Simulation summary

formula; symmetry; system; method; result
Mo3S4Se2; Cm; -; LDA; calculated band gap 0.67 eV
Pb3SSeTe; P3m1; (11-20) facet, 10.9 Å slab; PBEsol; "mean distance to the nearest neighbour 2.809 Å; distance between the film's outermost nuclei 9.018 Å; shortest distance between two atoms 2.625 Å"
W2Mo; Cmmm; (010) facet, 14.3 Å slab; r2SCAN; work function 3.93 eV
PtCuO2; Pmna; (110) facet, 9.9 Å slab; r2SCAN; density of states within about 0.2 eV of the Fermi level 0.578 states/eV per atom